Formula, Space group, Theory, Formation enthalpy [eV atom⁻¹]
RbLiHgCl4, "I-4, #82", HSEsol, -1.47